At the GGA-PBEsol level, the Al_Zr defect in monoclinic ZrO2 (charge state -1) shows a separation between aluminum and its 4th closest neighboring oxygen atom of 2.05 Å, an Al–O stretching force constant for the 4th nearest O atom of -0.8 eV/Å², a separation between aluminum and its 5th closest neighboring oxygen atom of 2.05 Å, an Al–O stretching force constant for the 5th nearest O atom of -1.0 eV/Å², a separation between aluminum and its 6th closest neighboring oxygen atom of 2.12 Å and an Al–O stretching force constant for the 6th nearest O atom of -2.4 eV/Å².
According to GGA-PBEsol, the Al_Ge defect in tetragonal GeO2 (charge state -1) has a distance between Al and its 4 nearest O neighbours of 1.89 Å, an Al–O bond-stretching stiffness for each of the 4 O atoms closest to Al of 5.1 eV/Å², a 5th to 6th shortest Al–O interatomic distance of 1.93 Å and an Al–O stretching force constant for the 5th to 6th nearest O atoms of 3.0 eV/Å².